Simulation summary

LiAg, film, in (110) orientation,, about 13 Å thick, with Ti for the outermost Li; DFT-PBEsol; electron work function 4.11 eV